| Compound | Space group | System | Theory | IP [eV] |
|---|---|---|---|---|
| BaCu2SnS4 | P3_121 | (10-11) slab, top layer a half-occupied layer of Ba, then S, from the bulk band edges | r²SCAN | 3.8 |
| AsPO5 | P2_12_12_1 | (011) slab, top layer O, then O, P and 2 O, from the bulk band edges | HSE06 | 9.8 |
| Gd2B4O9 | P-1 | (100) surface, ending in half a plane of B over O, from the bulk band edges | r²SCAN | 6.5 |
| CuAlTeSe | I2_12_12_1 | (011) slab, top layer Te, then Al, from the bulk band edges | HSE06 | 5.6 |